Computed values

Compound, Symmetry, Method, Mean distance from the Te site to its 6 nearest neighbours [Å]
PbSn₄Te₅, "C2/m, monoclinic", r²SCAN, 3.203